According to r2SCAN+SOC, C8H18N10S2 in P-1 has a valence spin splitting of 0.00 meV, a valence spin splitting coefficient α of 0.00 eV Å, a conduction spin splitting of 0.00 meV and a conduction spin splitting coefficient α of 0.00 eV Å.